Within GGA-PBEsol, a (11-20) film of ZrTa2WC4 (about 8 Å thick, with Nb for the outermost Ta) is found to have a DOS near EF (about ±0.2 eV) of 0.476 states/eV per atom.